DFT results

1. first intermediate (INT1) of HF-promoted hydrolytic Si–N scission in the SiN_x model cluster Si(NH2)2(OH)-NHSiH3 in water, 3 further explicit waters, etchant at 1 mol/L, associative path; at this point: adduct: ωB97M-V/SMD//B3LYP-D4 Si(central)–N(leaving) Wiberg index 0.73, IAO charge on the central Si atom 1.76 e, IAO atomic charge on the departing N atom -1.20 e
2. the Σ37 (750)[001] symmetric tilt grain boundary in fcc Al: r2SCAN meta-GGA (remark: this method missed its lab check) grain boundary energy 0.578 J/m², interfacial excess volume per unit area 0.32 Å
3. clean Cu(111), reaction Ru(dmbd)(CO)3 → Ru(CO)3* + dmbd* (Ru(dmbd)(CO)3 = tricarbonyl(2,3-dimethylbutadiene)ruthenium) at a full inhibitor layer of ethanol (bound by EtOH → C2H5O* + ½ H2; 4.7 per nm²), less one molecule per cell,, in-plane cell area 1.48 nm²: r2SCAN+rVV10 (remark: not checked against measurements; from a constrained structure, not a true saddle; the inhibitors move aside, over an unknown barrier) transition-state energy referenced to the reactants at infinite separation -0.42 eV, energy barrier with respect to the adsorbed state 0.31 eV
4. monolayer H-WTe2 on a polar monolayer of α-In2Se3, 2×2 on √3×√3 cells, rotated by 30°, the polar layer strained to fit, the polar layer's dipole away from H-WTe2, which lies on its sixfold side: optB86b-vdW (remark: not checked against measurements; rough, as the gap is nearly or fully closed) valence band offset (H-WTe2's edge minus the polar layer's) 1.123 eV, valence band edge of H-WTe2 relative to the vacuum below the polar layer -4.279 eV, conduction band offset (H-WTe2's edge minus the polar layer's) 1.307 eV, conduction band edge of H-WTe2 relative to the vacuum below the polar layer -3.131 eV